Calculated properties

crystal; symmetry; system; method; result
V₂Ru(105) surface; I4/mmm; -; r²SCAN; E_vac − E_F 4.12 eV
rock-salt MgSe; -; -; HSE; atomic volume 20.4 Å3/atom
BaCu₂SnS₄; I222; -; the study of doping limits (r²SCAN, against HSE06's band edges); n-type doping limit below the CBM 1.21 eV
Sr₃Ga₂O₆; P2₁; -; r²SCAN+rVV10; net magnetization 0.00 μB per atom
Ti₂AuAl; P4/mmm; -; r²SCAN; "mass density 8.13 g/cm^3; energy relative to the most stable decomposition products -24 meV/atom; atomisation energy per atom 4.61 eV atom⁻¹; N(E_F) 0.52 per eV per atom"
FeSi17N24; Pm; temperature: 1600; PET-OMat; maximum minus minimum axial CTE (300–1600 K, uMLIP MD) 1.0 10⁻⁶/K
MgRh₃; Imm2; -; GGA-PBEsol; ΔE_f -0.23 eV atom⁻¹
FeCo₆Al₃; P2₁/m; -; r²SCAN; "shear modulus 117 GPa; Young's modulus E 292 GPa"